First-principles data

[rev-vdW-DF2] diffusion of the Al self-interstitial along the coincidence interface of Al-terminated θ-CuAl2(001) with two sheets of graphene, 3:20 interface supercell, layers twisted by 15°, graphene lattice strained 3.5% and -0.4% (remark: the same calculation in r2SCAN missed its lab check; an idealized interface; the defect's lowest form includes an antisite, and might come apart): segregation energy from the same defect in bulk CuAl2 (negative if bound) = -0.41 eV
[r²SCAN] diffusion of the Cu self-interstitial along the metastable form of the coincidence interface of Al-terminated θ-CuAl2(001) with Ta-terminated WC-type TaN(0001), periodic interface cell with 3:15 surface cells, 15° between the lattices, TaN strain 0.1% × -3.7% (remark: this method missed its lab check; an idealized interface; the clean interface may be only metastable): segregation energy from the same defect in bulk CuAl2 (negative if bound) = -1.09 eV